DFT results

HfSnO4 (space group No. 65) / DFT-HSE06 / calculated direct band gap 4.11 eV
Th2Pb2C (space group No. 164) / DFT-r2SCAN / net magnetization 0.00 μ_B/atom
CuScO2, doped with 10^18.1 cm⁻³ Ca, grown at 650 °C with anion share 0.2 and copper share 0.5 and 10^−1.5 bar of hydrogen, annealed at 600 °C / HSE06 defect energies in mass-action equilibrium (remark: hydrogen from H2 or its compound with the anion, whichever gives it the lower chemical potential) / log₁₀ of the free-hole density nh in cm⁻³ 17.28
Sn in Si(001) under +3.35% strain exposed to Sb at Δμ_Sb = −0.39 eV / DFT-r2SCAN / surface energy (E_surf) 0.669 J m-2 / chemical potential for surface clearing -1.14 eV / distance to the nearest phase transition 0.69 eV / ΔE_seg -0.266 eV
Mo5As4 (space group No. 87) / DFT-r2SCAN / E_f -0.32 eV/atom
TlBiCl6 (space group No. 12) / vdW-DF3-opt2 / energy relative to the most stable decomposition products 39 meV/atom
hole polaron in zircon-structured HfSiO4 strained by 0% and −3% / VASP (tuned hybrid, single points) / energy lowering from the delocalized to the self-trapped state 0.417 eV / polaron hopping barrier 0.286 eV / vertical (optical) detrapping energy 1.98 eV
Ga2UO6 (space group No. 162) / r2SCAN with spin-orbit coupling / spin splitting at the top of the valence band with the r2SCAN meta-GGA 0.000 meV / Rashba parameter at the VBM (r2SCAN) 0.00 eV Å / conduction-band-edge spin splitting calculated with r²SCAN 0.000 meV / r2SCAN Rashba coefficient αR at the CBM 0.00 eV Å / valley splitting at the valence band maximum (r2SCAN) 0.000 meV
zinc metaborate (space group No. 82) / DFT-r2SCAN / cell volume per atom 8.3 Å3/atom
half-Heusler GdNiSb / DFT-r2SCAN / net magnetization 0.00 μ_B/atom
Ir3In2GaB (space group No. 38) / DFT-r2SCAN / mass density 13.21 g/cm3 / energy relative to the most stable decomposition products 27 meV/atom / cohesive energy 5.35 eV/atom / total density of states (TDOS) at EF 0.25 per eV per atom
thallous iodide (space group No. 139) / r2SCAN+rVV10 / calculated VBM–CBM gap 2.35 eV [observed: TlI (Cmcm): band gap = 2.8 eV]
Si(111) terminated with 2/3 ML CH3 and 1/3 ML SiH3 under −3% strain / DFT-PBEsol (remark: counted from the hydrogen-terminated face) / surface stress change Δτ -0.691 N/m
K2BaTe2 (space group No. 62) / r2SCAN+rVV10 / E_f -1.49 eV/atom
zircon-type ScPO4 (space group I41/amd), gap: G0W0 / the Bethe-Salpeter equation (on r2SCAN's bands, from G0W0's gap) / calculated lowest dipole-allowed excitonic transition energy (using the G_0W_0 gap) 7.12 eV
InTiAsO6 (space group P-31c) / DFT-r2SCAN / cell volume per atom 10.8 Å3/atom